Computed values

With HSE06 on r2SCAN geometries, we obtain for an O atom (bonded to 1 In and 2 Zn; 3.32 Å from the defect) at interstitial H (charge -1; as H on metal; nearest metals In at 1.7 Å, Zn at 3.2 Å, Ga at 3.4 Å, Ga at 3.7 Å and Zn at 3.8 Å) in amorphous InGaZnO4 of low density (4.75 g/cm³) (remark: such values missed their lab check; a learned potential made the glass; usually not the lowest form at this charge) a ¹⁷O quadrupole coupling C_Q (eQV_zz/h) of 4.55 MHz.

Calculations on an O atom (bonded to 1 Ga and 2 Zn; to 2 Ga and 2 Zn without the defect; 3.69 Å from the defect) at interstitial H (charge +1; as a hydroxyl; nearest metals In at 2.5 Å, Zn at 2.5 Å, Zn at 2.5 Å, Ga at 2.7 Å and Ga at 3.0 Å) in amorphous In-Ga-Zn oxide (In:Ga:Zn = 3:1:2) with r²SCAN (remark: such values missed their lab check; a learned potential made the glass) yield a ¹⁷O quadrupole coupling C_Q (eQV_zz/h) of -3.44 MHz and an electric field gradient asymmetry parameter of 0.87.

Calculations on an O atom (bonded to 2 In and 2 Zn; 3.15 Å from the defect) at an O vacancy holding two H (charge +2; as one H on metal and a hydroxyl; the missing O was bonded to 4 In; nearest metals In at 2.0 Å, In at 2.1 Å, In at 2.4 Å, In at 2.6 Å and In at 3.5 Å) in amorphous indium zinc oxide with an atomic In:Zn ratio of 1:1 with r²SCAN (remark: such values missed their lab check; a learned potential made the glass; the sign means little, as η is near 1) yield a ¹⁷O quadrupole coupling C_Q (eQV_zz/h) of -1.49 MHz and an electric field gradient asymmetry parameter of 0.92.